When a C atom (bonded to 2 C and F; one of 2 alike) of intact adsorbed hexafluorobutadiene on monoclinic HfO2 (-111) surface after fluorination (18.3 × 10¹⁴ F atoms/cm²) (coverage 0.76 per nm²) is calculated with PBEsol ΔSCF on r2SCAN+rVV10 geometries (remark: its lab check passed, but had no case like this; the surface is metastable, as it has a lower form), the core-level C 1s binding energy (from the vacuum level of the adsorbate-free surface, calibrated to one measured line) is 293.50 eV. We ran r2SCAN ΔSCF on r2SCAN+rVV10 geometries on a C atom (in C4H10O2Sb; bonded to 2 H, O and C; C-O 1.44 Å, C-C 1.51 Å) of the adsorbed product of the step O-H* + Sb(OEt)3 → O-Sb(OEt)2* + EtOH on α-cristobalite SiO2(101) with 4.9 single silanols per nm² (coverage 0.61 per nm²) (remark: its lab check passed, but had no case like this; the product may have lower forms; less sure, as electrons probably drifted into a level that the hole pulls down) and found that its core-level C 1s binding energy (from the vacuum level of the adsorbate-free surface, calibrated to one measured line) is 291.96 eV.